DFT results

SrRu₂O₆ (10-12) surface (P6₃/mcm), 2 O termination above Ru / r2SCAN / average surface energy 0.88 J/m2 / ESS − EV (filled surface states) 0.53 eV / half the trace of the mean surface stress tensor (tensile positive) 0.5 N/m